Calculated properties

r2SCAN meta-GGA run on C impurity on a mixed (Ge,Si) site at the interface between NiSi0.5Ge0.5(010) and Si0.5Ge0.5(001), 1.62×10¹⁴ per cm² (remark: another sort of site lies lower; an idealized interface; this method failed its lab check) finished: bulk-to-interface segregation energy ΔE_seg (Si0.5Ge0.5 bulk reference) = -0.82 eV, bulk-to-interface segregation energy ΔE_seg (NiSi0.5Ge0.5 bulk reference) = -1.64 eV, impurity energy difference (NiSi0.5Ge0.5 bulk minus Si0.5Ge0.5 bulk) = 0.82 eV, change in n-type Schottky barrier height (doped − undoped) = -0.02 eV
r2SCAN meta-GGA run on Mo_Ti at the TiC(111)/4H-SiC(000-1) interface, 3.05×10¹⁴ per cm² (remark: an idealized interface; this method failed its lab check on Si and Ge) finished: bulk-to-interface segregation energy ΔE_seg (TiC bulk reference) = 0.10 eV, change in n-type Schottky barrier height (doped − undoped) = 0.17 eV